First-principles data

1. bare W(110) versus amorphous Si₃N₄ with 4.3 NH₂ and 4.3 NH per nm², initial uptake of tetrakis(dimethylamido)hafnium after the inhibitor benzaldehyde (100 Pa; a full layer wherever it stays), under 10 Pa of precursor: transition-state theory on optB88-vdW//r2SCAN+rVV10 (no better than guessing on published processes) (remark: r2SCAN+rVV10 missed its lab check on sticking probabilities; first steps on ideal surfaces, not a film's selectivity; one patch of a glass that a learned potential made; the slab has a lower form; this approach missed its lab check on selectivity; uptake on W(110) may be too high) log10 of the uptake rate on W(110) over that on Si3N4 (150 °C) -4.5, log10 of the uptake rate on W(110) over that on Si3N4 (250 °C) -4.0, log10 of the uptake rate on W(110) over that on Si3N4 (350 °C) -3.4